| Crystal | Symmetry | Method | Remark | ΔHf [eV per atom] |
|---|---|---|---|---|
| Cs2TlCl3 | Immm | HSE06 | - | -1.73 |
| C18H8Se4 | P21/c | rVV10 | - | 0.08 |
| hexagonal Nb2Fe3Co | P6_3/mmc | MACE-MPA-0 (machine-learned potential) | - | -0.15 |
| hexagonal Sc3RuIr2Ga3 | P-62m | LDA | doubtful: it includes the strain energy of another functional's geometry | -0.80 |
| cubic Ti6In2O | Fm-3m | r2SCAN | - | -0.83 |
| trigonal Li3AcAs2 | P-3m1 | PBEsol | - | -1.00 |
| cubic CaLaAl4 | F-43m | MACE-MPA-0 (machine-learned potential) | - | -0.41 |
| monoclinic Ca2N2Br | C2/c | r2SCAN | - | -1.32 |